Calculated properties

[DFT-r2SCAN] PtRuY2 [P4/mmm]: interband contribution to ε2 at 0.5 eV = 84, interband contribution to ε2 at 0.75 eV = 60, interband contribution to ε2 at 1 eV = 50, interband contribution to ε2 at 1.25 eV = 33, interband contribution to ε2 at 1.5 eV = 20, interband contribution to ε2 at 2 eV = 16